DFT results

Q: What does r²SCAN with HSE06's shift give for amorphous Se0.71Ga0.17Si0.12 (remark: a learned potential made the glass)?
A: The n at 1550 nm is 2.396.

Task: estimate the r²SCAN result for amorphous Pb0.4Bi0.35Ga0.25Ox (remark: a learned potential made the glass).
Answer: εs 21.2

Task: estimate the r²SCAN result for amorphous Si0.85La0.15Ox (remark: a learned potential made the glass).
Answer: εs 6.25

Q: What does r²SCAN with HSE06's shift give for amorphous In0.92Mg0.08Ox (remark: a learned potential made the glass)?
A: The n at 633 nm is 2.129.

Q: What does r²SCAN+rVV10 give for amorphous Te0.56Ge0.24Sb0.2 (remark: a learned potential made the glass)?
A: The mass per unit volume is 5.686 g/cm³, the Young's modulus (Y) is 23.1 GPa, the mean coordination number ⟨r⟩ is 2.84, the avg. bond length is 2.808 Å and the formation energy per atom (E_form) is 0.0294 eV per atom.

Q: What does r²SCAN+rVV10 give for amorphous Zr0.3Ta0.29Ti0.21Hf0.2Ox (remark: a learned potential made the glass)?
A: The mass per unit volume is 6.662 g/cm³, the Young's modulus (Y) is 122 GPa, the average cation CN is 6.07, the avg. bond length is 2.046 Å and the formation energy per atom (E_form) is -3.39 eV per atom.

Task: estimate the r²SCAN result for amorphous Pb0.5Nb0.27Hf0.23Ox (remark: a learned potential made the glass).
Answer: εs 20.8

Q: What does r²SCAN give for amorphous zinc indium gallium oxide (In/(Zn+In+Ga) = 0.4, Ga/(Zn+In+Ga) = 0.15) (remark: a learned potential made the glass)?
A: The εs is 13.7.

Q: What does r²SCAN give for amorphous Co0.58B0.34Hf0.08 (remark: a learned potential made the glass)?
A: The mass per unit volume is 8.953 g/cm³, the mean coordination number ⟨r⟩ is 11.5, the avg. bond length is 2.377 Å and the formation energy per atom (E_form) is -0.136 eV per atom.

Q: What does r²SCAN give for amorphous La0.52Ta0.31Mg0.09Hf0.08Ox (remark: a learned potential made the glass)?
A: The εs is 21.5.

Q: What does r²SCAN with HSE06's shift give for amorphous tin indium zinc oxide (In/(Sn+In+Zn) = 0.35, Zn/(Sn+In+Zn) = 0.29) (remark: a learned potential made the glass)?
A: The n at 633 nm is 2.126.

Q: What does r²SCAN+rVV10 give for amorphous Hf66Zr22Al12 oxide (remark: a learned potential made the glass)?
A: The mass per unit volume is 8.130 g/cm³, the Young's modulus (Y) is 155 GPa, the average cation CN is 6.33, the avg. bond length is 2.093 Å and the formation energy per atom (E_form) is -3.66 eV per atom.

Q: What does r²SCAN give for amorphous Hf51Al27Zr17Si5 oxide (remark: a learned potential made the glass)?
A: The εs is 16.4.

Task: estimate the r²SCAN+rVV10 result for amorphous Ba0.4B0.34Si0.26Ox (remark: a learned potential made the glass).
Answer: mass per unit volume 3.940 g/cm³, average cation CN 5.22, avg. bond length 2.293 Å and formation energy per atom (E_form) -3.01 eV per atom

Task: estimate the r²SCAN+rVV10 result for amorphous SiH (atomic ratio Si:H = 78:22, mass density 2.096 g cm⁻³) (remark: a learned potential made the glass).
Answer: Young's modulus (Y) 84.2 GPa, mean coordination number ⟨r⟩ 4.01, avg. bond length 2.348 Å, formation energy per atom (E_form) 0.230 eV per atom and pressure (−Tr(σ)/3) 1.1 GPa

Q: What does r²SCAN+rVV10 give for amorphous Bi0.57Nb0.25Ga0.18Ox (remark: a learned potential made the glass)?
A: The mass per unit volume is 7.097 g/cm³, the Young's modulus (Y) is 56.7 GPa, the average cation CN is 5.31, the avg. bond length is 2.147 Å and the formation energy per atom (E_form) is -1.93 eV per atom.